Simulation summary

According to HSE06 hybrid DFT, Re<sub>Si</sub> in 4H-carborundum (4H polytype, charge +2, spin 1/2, on the quasi-cubic site of Si, about C1 symmetry, nucleus: Si with 4 C at 1.87 to 1.94 Å, 3.18 Å from the atom with the most spin) (remark: the isotropic part lacks core polarization) has an eigenvalue of A(²⁹Si) closest to zero of -25.6 MHz, a ²⁹Si A-tensor principal component of second-largest magnitude of -25.9 MHz and a silicon-29 hyperfine interaction along the principal axis of strongest coupling of -34.6 MHz.

According to HSE06 hybrid DFT, the Mn<sub>i</sub>–Au<sub>Si</sub> complex in elemental silicon (charge +1, spin 3/2, about C3v symmetry, nucleus: Si with 4 Si at 2.34 to 2.42 Å and 1 Mn at 2.51 Å, 2.51 Å from the atom with the most spin, mean of 3 alike) (remark: may be spin-contaminated; sensitive to the k-mesh; the isotropic part lacks core polarization) has an eigenvalue of A(²⁹Si) closest to zero of 0.50 MHz, a ²⁹Si A-tensor principal component of second-largest magnitude of 0.64 MHz and a silicon-29 hyperfine interaction along the principal axis of strongest coupling of 5.94 MHz.

According to HSE06 hybrid DFT, Cd<sub>Si</sub> in zinc-blende Si<sub>0.5</sub>Ge<sub>0.5</sub> (an ordered alloy, charge -1, spin 1/2, about Cs symmetry, nucleus: Si with 4 Ge at 2.40 Å, 5.95 Å from the atom with the most spin, mean of 2 alike) (remark: sensitive to the k-mesh; the isotropic part lacks core polarization) has an eigenvalue of A(²⁹Si) closest to zero of -5.29 MHz, a ²⁹Si A-tensor principal component of second-largest magnitude of -5.67 MHz and a silicon-29 hyperfine interaction along the principal axis of strongest coupling of -12.2 MHz.

At the HSE06 hybrid DFT level, Hg<sub>Si</sub> in beta-trisilicon tetranitride (charge +1, spin 3/2, about C1 symmetry, nucleus: Si with 4 N at 1.71 to 1.75 Å, 4.2 Å from the atom with the most spin, mean of 2 alike) (remark: the ground state is unsure; the isotropic part lacks core polarization) shows an eigenvalue of A(²⁹Si) closest to zero of 8.49 MHz, a ²⁹Si A-tensor principal component of second-largest magnitude of 8.73 MHz and a silicon-29 hyperfine interaction along the principal axis of strongest coupling of 9.06 MHz.

According to HSE06 hybrid DFT, the Va<sub>O</sub>–Ti<sub>Hf</sub> complex in hafnium orthosilicate (I4<sub>1</sub>/amd) (charge -2, spin 1, about Cs symmetry, nucleus: Si with 4 O at 1.58 to 1.65 Å, 3.16 Å from the atom with the most spin) (remark: the isotropic part lacks core polarization) has an eigenvalue of A(²⁹Si) closest to zero of -5.21 MHz, a ²⁹Si A-tensor principal component of second-largest magnitude of -5.66 MHz and a silicon-29 hyperfine interaction along the principal axis of strongest coupling of -6.88 MHz.